{"formula": "Zr3Tc", "sg": "Immm", "xc": "r²SCAN", "Drude plasma energy ħΩ_p [eV]": 4.40, "√⟨v_F²⟩ [×10⁵ m/s]": 4.24, "λ × ρ_0 [×10⁻¹⁶ Ω m²]": 12.1, "minimum plasma energy ħω_p [eV]": 4.21, "largest principal value of ω_p [eV]": 4.63, "ρ × λ (best axis) [×10⁻¹⁶ Ω m²]": 10.4}
{"formula": "La2Ni4Ga3Sn", "sg": "P-4m2", "xc": "r²SCAN", "Drude plasma energy ħΩ_p [eV]": 3.92, "√⟨v_F²⟩ [×10⁵ m/s]": 3.92, "λ × ρ_0 [×10⁻¹⁶ Ω m²]": 13.8, "minimum plasma energy ħω_p [eV]": 2.89, "largest principal value of ω_p [eV]": 4.34, "ρ × λ (best axis) [×10⁻¹⁶ Ω m²]": 11.1}
{"formula": "Ag8Zn4Ga", "sg": "C2/m", "xc": "r²SCAN", "Drude plasma energy ħΩ_p [eV]": 7.43, "√⟨v_F²⟩ [×10⁵ m/s]": 11.6, "λ × ρ_0 [×10⁻¹⁶ Ω m²]": 10.7, "minimum plasma energy ħω_p [eV]": 7.10, "largest principal value of ω_p [eV]": 7.63, "ρ × λ (best axis) [×10⁻¹⁶ Ω m²]": 10.4}
{"formula": "Fe4GaGe3", "sg": "R3", "xc": "r²SCAN", "Drude plasma energy ħΩ_p [eV]": 2.64, "√⟨v_F²⟩ [×10⁵ m/s]": 2.82, "λ × ρ_0 [×10⁻¹⁶ Ω m²]": 23.8, "minimum plasma energy ħω_p [eV]": 2.32, "largest principal value of ω_p [eV]": 2.79, "ρ × λ (best axis) [×10⁻¹⁶ Ω m²]": 21.7}
{"formula": "Y2ScMgO", "sg": "P4/mmm", "xc": "r²SCAN", "Drude plasma energy ħΩ_p [eV]": 2.97, "√⟨v_F²⟩ [×10⁵ m/s]": 3.11, "λ × ρ_0 [×10⁻¹⁶ Ω m²]": 18.3, "minimum plasma energy ħω_p [eV]": 2.86, "largest principal value of ω_p [eV]": 3.03, "ρ × λ (best axis) [×10⁻¹⁶ Ω m²]": 17.6}
{"formula": "Y3Rh3InSn2", "sg": "Amm2", "xc": "r²SCAN", "Drude plasma energy ħΩ_p [eV]": 3.25, "√⟨v_F²⟩ [×10⁵ m/s]": 3.48, "λ × ρ_0 [×10⁻¹⁶ Ω m²]": 18.4, "minimum plasma energy ħω_p [eV]": 2.88, "largest principal value of ω_p [eV]": 3.86, "ρ × λ (best axis) [×10⁻¹⁶ Ω m²]": 14.1}
{"formula": "CaY7", "sg": "Fm-3m", "xc": "r²SCAN", "Drude plasma energy ħΩ_p [eV]": 1.93, "√⟨v_F²⟩ [×10⁵ m/s]": 2.25, "λ × ρ_0 [×10⁻¹⁶ Ω m²]": 31.3}
{"formula": "Ce3Ir2B2N3", "sg": "I4/mmm", "xc": "r²SCAN", "Drude plasma energy ħΩ_p [eV]": 2.33, "√⟨v_F²⟩ [×10⁵ m/s]": 2.38, "λ × ρ_0 [×10⁻¹⁶ Ω m²]": 30.3, "minimum plasma energy ħω_p [eV]": 1.59, "largest principal value of ω_p [eV]": 2.62, "ρ × λ (best axis) [×10⁻¹⁶ Ω m²]": 24.8}
{"formula": "Sr2Pd3Zn4Al", "sg": "P-4m2", "xc": "r²SCAN", "Drude plasma energy ħΩ_p [eV]": 4.94, "√⟨v_F²⟩ [×10⁵ m/s]": 6.71, "λ × ρ_0 [×10⁻¹⁶ Ω m²]": 14.3, "minimum plasma energy ħω_p [eV]": 4.12, "largest principal value of ω_p [eV]": 5.30, "ρ × λ (best axis) [×10⁻¹⁶ Ω m²]": 12.3}
{"formula": "WMo3Te2S6", "sg": "P-6m2", "xc": "r²SCAN+rVV10", "Drude plasma energy ħΩ_p [eV]": 0.53, "√⟨v_F²⟩ [×10⁵ m/s]": 1.80, "λ × ρ_0 [×10⁻¹⁶ Ω m²]": 348, "minimum plasma energy ħω_p [eV]": 0.00, "largest principal value of ω_p [eV]": 0.65, "ρ × λ (best axis) [×10⁻¹⁶ Ω m²]": 232}
{"formula": "Ca2IrSi2", "sg": "P4/mbm", "xc": "r²SCAN", "Drude plasma energy ħΩ_p [eV]": 3.01, "√⟨v_F²⟩ [×10⁵ m/s]": 4.60, "λ × ρ_0 [×10⁻¹⁶ Ω m²]": 25.6, "minimum plasma energy ħω_p [eV]": 2.04, "largest principal value of ω_p [eV]": 3.40, "ρ × λ (best axis) [×10⁻¹⁶ Ω m²]": 20.6}
{"formula": "Ti6AuSb", "sg": "Pm-3", "xc": "r²SCAN", "Drude plasma energy ħΩ_p [eV]": 2.51, "√⟨v_F²⟩ [×10⁵ m/s]": 2.46, "λ × ρ_0 [×10⁻¹⁶ Ω m²]": 20.0}